Computed values

| formula | space group | method | electronic density of states at the Fermi level N(E_F) [per eV per atom] |
|---|---|---|---|
| Ca4Cu3Si | Pmm2 | r²SCAN | 0.50 |
| ZnTi5Sb3 | P6_3/mcm | r²SCAN | 0.46 |
| Ti2TaPd3 | Cmmm | r²SCAN | 0.78 |
| Ag7Pt5 | Pm | r²SCAN | 0.40 |
| ZnAuMgCa | F-43m | r²SCAN | 0.48 |
| Zn4TaTi | F-43m | r²SCAN | 0.50 |
| Pt2AlCrO8 | Immm | r²SCAN | 0.31 |
| MoPdAu | I4mm | r²SCAN | 0.66 |
| Pt3NiBa2Sb4 | P-4m2 | r²SCAN | 0.57 |
| Mo2Ni9Zn | P4/mmm | r²SCAN | 0.96 |
| Ta2Ti | P4_2/mnm | r²SCAN | 1.06 |
| MgNi6Sb | Pmm2 | r²SCAN | 0.67 |